First-principles data

TASK on r2SCAN geometries run on InGaZnO4 (R3m) with F on 6.25% of the O sites (3.1×10²¹ cm⁻³), crystal with Ga and Zn in separate layers, periodic array of neutral dopants, site beside 1 Ga and 3 Zn, at the undoped r2SCAN lattice, site symmetry 3m, no spin-orbit coupling (remark: not checked against measurements; another form is close in energy, and other methods may prefer it) finished: Fermi level above the conduction band edge (undoped host with as many electrons in jellium) = 1.933 eV
HSE06 run on alpha-quartz SiO2 (No. 154), Ce-for-Si substitution finished: distance from the Ce atom to its nearest neighbour, O (charge +2) = 2.01 Å, displacement of the Ce atom from the lattice site (charge +2) = 1.47 Å, distance from the Ce atom to its nearest neighbour, O (charge 0) = 2.05 Å, displacement of the Ce atom from the lattice site (charge 0) = 0.27 Å, distance from the Ce atom to its nearest neighbour, O (charge -1) = 2.16 Å, displacement of the Ce atom from the lattice site (charge -1) = 0.31 Å
LAK on r2SCAN geometries run on a-InGaZnO4 model prepared by cooling at 270 K/ps, Zn atom (bonded to 4 O; 4.00 Å from the defect) at interstitial H (charge -1; as a hydroxyl; nearest metals Ga at 2.2 Å, Ga at 2.3 Å, Ga at 2.6 Å, Zn at 2.7 Å and Ga at 2.8 Å) (remark: such values missed their lab check; a learned potential made the glass; metals trap two of the electrons, and in HSE06 such forms are almost never as stable as charge +1; includes a lasting rearrangement of the glass) finished: quadrupole coupling C_Q of ⁶⁷Zn = 37.5 MHz
ωB97M-V//ωB97X-D3(BJ) run on gaseous Si(CF3)F, name: fluoro(trifluoromethyl)silicon finished: Si 3p share of the extra electron's orbital in the relaxed anion = 87 %, F 2p share of the extra electron's orbital in the relaxed anion = 8 %, root-mean-square radius of the extra electron's orbital in the relaxed anion = 1.9 Å
RPBE//r2SCAN+rVV10 run on InP(110) surface carrying 12.2 adsorbed hydrogen atoms per nm², with no adsorbates beforehand, reaction 1/2 H2(g) → H(surface), 1.47 nm² supercell (remark: r2SCAN+rVV10 missed its lab check on metals; a rebuilt layer, which a real surface needn't reach) finished: mean reaction energy (from zero up to this coverage) = 0.06 eV, mean reaction energy (from 10.9 per nm² up to this coverage) = 0.36 eV
transition-state theory on r2SCAN+rVV10 run on amorphous Si3N4 with 4.3 NH2 and 4.3 NH per nm², reaction N-H* + MoCl5 → N-MoCl4* + HCl at a full inhibitor layer of methanesulfonic acid (bound by MeSO3H + NH2* → CH3SO3* + NH3; 3.4 per nm²), less one molecule per cell,, 1.16 nm² cell, gas at 10 Pa (remark: not checked against measurements; its edge-sharing tetrahedra may be unusually reactive; one patch of a glass that a learned potential made; the slab has a lower form; with estimated vibrations) finished: Arrhenius activation energy of the reaction from the adsorbed state (400 °C) = 0.73 eV, log10 of the prefactor of the reaction from the adsorbed state in s⁻¹ (400 °C) = 13.2, log10 of the rate constant of the reaction from the adsorbed state in s⁻¹ (400 °C) = 7.7, log10 of the reverse rate constant in s⁻¹ (400 °C) = 10.0, Arrhenius activation energy of desorption of the gaseous product (400 °C) = 1.02 eV, log10 of the prefactor of desorption of the gaseous product in s⁻¹ (400 °C) = 16.0
B3LYP-D4/C-PCM run on first transition state in the aqueous cleavage of the Si-N bond of Si(OH)2-NH in the ring Si(OH)2NH(SiH2NH) (a cluster model of silicon nitride) by HF2⁻, 3 further explicit waters, etchant at 1 mol/L, associative path; at this point: Si-F forms finished: Si-N distance (bond to the leaving group) = 1.833 Å, magnitude of the imaginary frequency = 114 cm-1, Si-F distance (forming bond) = 2.493 Å, angle between the forming bond and the bond to the leaving group = 82 degrees
r2SCAN + spin-orbit coupling + Boltzmann transport with a constant mean free path run on La4Rh3 (No. 220), r²SCAN geometry (remark: the same calculation in r2SCAN missed its lab check) finished: apparent carrier density from the size of the mean Hall coefficient at 295 K = 6.26 ×10²² cm⁻³, Hall mobility at 295 K per nm of mean free path = 0.382 cm²/(V s)
RPBE on rescaled rev-vdW-DF2 geometries run on Ge substituting for one Al atom in the top layer of Al/Ru-terminated RuAl(110) (remark: the same calculation in rev-vdW-DF2 missed its lab check on pure metals) finished: substitution energy (Ge taken from solid Ge, Al returned to solid Al) = -0.03 eV, segregation energy (from the like site 4.2 Å deep, negative if this site is favored) = -0.59 eV
r2SCAN+rVV10 run on isolated slab with 6 metal-atom layers built from bulk ferroelectric Pca21 ZrO2 in the (001) orientation, bulk polarization along c, 1×2 supercell, OH⁻ on the positive termination and H⁺ on the negative one, each at a coverage of 3 per 53 Å² cell (remark: not checked against measurements; includes the effect of the field from its faces' net charge; rough, as the bare film leaves this phase) finished: energy change from the bare film (per pair of charges put on the faces, taking up H2O, negative if favorable) = -2.079 eV
RPBE on rescaled r2SCAN geometries run on NiSi (No. 62), free-standing 1.84 nm thick (010) film, slab of 11 atomic layers, ordered F adlayer (3.5 atoms/nm²) on the top surface, 300 K, transport along [001] (remark: not checked against measurements) finished: ballistic conductance per width = 8.58 G₀/nm, ballistic conductance per cross-sectional area = 0.356 ×10¹⁵ S/m², ratio to the bulk's ballistic conductance per area = 0.727, ratio to the bulk's conductivity (at the same constant relaxation time) = 0.435, ratio to the clean film's ballistic conductance (along the same crystal direction) = 0.847
rev-vdW-DF2 run on decomposition of surface-bound cyclo[CH(SiI3)CHCHCHCH] to surface cyclopentadienyl and surface SiI3 on Mo3Si(110) terminated by Si (remark: this method missed its lab check) finished: activation barrier from the adsorbed reactant = 0.44 eV, energy of the transition state relative to the gas-phase reactant = -1.92 eV